Calculations on high-temperature BaSiO₃(001) deposited on trigonal CaMg₂Bi₂(10-11) with r2SCAN+rVV10 yield a W_sep of 0.777 J/m2, a smallest cross-interface atomic separation of 1.94 Å and a dipole-induced potential shift at the interface of -2.11 eV.

With r2SCAN+rVV10, we obtain for a Rh(111)/ilmenite-structured ZnTiO₃(0001) stack (remark: this method failed a lab check: a work of adhesion's change between two substrates) a W_sep of 1.32 J/m2, an effective work of adhesion min(W_sep, 2γ_metal) of 1.32 J/m2 and a contact angle (CA) of 120 deg.